First-principles data

fluorinated rutile TiO$_{2}$(110) in a reconstructed form, with terminal F and bridging F, after 5.2 O nm⁻² were each exchanged for 2 F, 1.15 nm² surface cell | RPBE//r2SCAN+rVV10 (remark: a rebuilt layer, which a real surface needn't reach; sensitive to the slab's thickness) | vacuum level shift relative to the unmodified surface, referenced to the electrostatic potential deep in the slab: 0.32 eV
initially bare InP(110), after adsorbing 2.7 I per nm², 1.47 nm² cell | rev-vdW-DF2//r2SCAN+rVV10 (remark: a rebuilt layer, which a real surface needn't reach; r2SCAN+rVV10 missed its lab check on level shifts) | vacuum level shift relative to the unmodified surface, referenced to the electrostatic potential deep in the slab: 0.65 eV
diamond(100)-(2×1), with one H on each dimer atom, after adsorbing 1.0 O per nm², 1.01 nm² surface cell | RPBE//r2SCAN+rVV10 (remark: a rebuilt layer, which a real surface needn't reach; r2SCAN+rVV10 missed its lab check on level shifts) | vacuum level shift relative to the unmodified surface, referenced to the electrostatic potential deep in the slab: 0.24 eV
restructured a-Al$_{2}$O$_{3}$ with F after adsorption of 5.4 HF molecules per nm², 1.11 nm² surface cell | HSE06//r2SCAN+rVV10 (remark: a rebuilt layer, which a real surface needn't reach; one patch of a glass that a learned potential made) | vacuum level shift relative to the unmodified surface, referenced to the electrostatic potential deep in the slab: -1.05 eV
Ge(111)–H (one H per surface Ge) after uptake of 1.6 O per nm², 1.25 nm² surface cell | RPBE//r2SCAN+rVV10 (remark: r2SCAN+rVV10 missed its lab check on level shifts) | vacuum level shift relative to the unmodified surface, referenced to the electrostatic potential deep in the slab: 0.13 eV
GaN(10$\bar{1}$0) with one OH on each top Ga and one H on each top N, after 4.1 OH per nm² are replaced by Br, 0.99 nm² surface cell | rev-vdW-DF2//r2SCAN+rVV10 | vacuum level shift relative to the unmodified surface, referenced to the electrostatic potential deep in the slab: 0.73 eV
pristine rutile SnO$_{2}$(110) after substitution of 2 Br for each of 2.3 O/nm², 1.29 nm² surface cell | rev-vdW-DF2//r2SCAN+rVV10 (remark: sensitive to the slab's thickness) | vacuum level shift relative to the unmodified surface, referenced to the electrostatic potential deep in the slab: 0.03 eV
initially clean α-MoO$_{3}$(010) surface after adsorption of 5.4 HF molecules per nm², 1.29 nm² surface cell | HSE06//r2SCAN+rVV10 (remark: a rebuilt layer, which a real surface needn't reach; the slab may be too thin) | vacuum level shift relative to the unmodified surface, referenced to the electrostatic potential deep in the slab: -0.91 eV
m-WO$_{3}$(001), initially bare, θ(HCl) = 2.8 nm⁻², 1.08 nm² surface cell | rev-vdW-DF2//r2SCAN+rVV10 | vacuum level shift relative to the unmodified surface, referenced to the electrostatic potential deep in the slab: 0.10 eV
Cl-adsorbed Si(111) (θ = 1.3 Cl/nm², clean starting surface: 2×2 with adatoms and rest atoms), 1.53 nm² surface cell | RPBE//r2SCAN+rVV10 (remark: r2SCAN+rVV10 missed its lab check on level shifts) | vacuum level shift relative to the unmodified surface, referenced to the electrostatic potential deep in the slab: 0.18 eV
initially bare α-quartz SiO2(0001), closed by siloxane bridges, after replacing 3.5 O per nm² by S, 1.44 nm² surface cell | r2SCAN+rVV10 | vacuum level shift relative to the unmodified surface, referenced to the electrostatic potential deep in the slab: -0.02 eV
β-Si$_{3}$N$_{4}$(10$\bar{1}$0) with 4.5 NH$_{2}$ and 4.5 NH per nm², after replacing 4.5 NH$_{2}$ per nm² by Cl, 1.32 nm² surface cell | RPBE//r2SCAN+rVV10 | vacuum level shift relative to the unmodified surface, referenced to the electrostatic potential deep in the slab: 1.58 eV